DFT results

Task: estimate the phonons alone in r2SCAN, at 300 K result for C5 Hf6 (space group C2/m, #12).
Answer: r2SCAN electron mean free path at 300 K 12.7 nm